DFT results

We ran r2SCAN on r2SCAN+rVV10 geometries on a surface Ru atom (bonded to H, O and 9 Ru; 1.1 Å below the adsorbate-free surface's top heavy atom) beside the adsorbed product of the step Ru(EtCp)2 → C14H17Ru* + H* (Ru(EtCp)2 dissociates at a C-H bond of an ethyl's CH3) on O(2×2)/Ru(0001) surface with hcp-site O at 1/4 ML coverage (surface concentration Γ = 0.99 nm⁻²) (remark: the product may have lower forms) and found that its Bader atomic charge q(Ru) in the electronic ground state is 0.29 e and its final-state Bader charge of Ru, including the core-hole charge is -0.03 e.